Calculated properties

| crystal | space group | case | functional | strain energy Es [meV/atom] | mean biaxial stress (tension positive) [GPa] |
|---|---|---|---|---|---|
| AgAuCl4 | C2/c | +2% biaxial strain in the (001) plane | r2SCAN+D3(BJ) | 0.883 | 0.273 |
| Sc3N2 | P-3m1 | +0.5% biaxial strain in the (0001) plane | PET-OMat-S (machine-learned potential) | 0.719 | 1.611 |
| SiSe2 | I-42d, no. 122 | +3.6% equibiaxial strain in (001) | WC | 3.162 | 0.658 |
| Cs3KAu2AsP | Pm, no. 6 | +2% equibiaxial strain in (001) | r²SCAN | 1.374 | 0.303 |